Simulation summary

According to r²SCAN with HSE06's shift, melt-quenched amorphous Ge0.49Se0.39Sb0.12 (remark: a learned potential made the glass; this method failed a lab check: Tauc gap, between like materials) has a computed Tauc bandgap E_g of 0.560 eV. According to r²SCAN with HSE06's shift, melt-quenched amorphous Al0.55B0.37Zr0.08O1.54 (remark: a learned potential made the glass) has a computed Tauc bandgap E_g of 5.930 eV and an optical constant n at 633 nm of 1.676.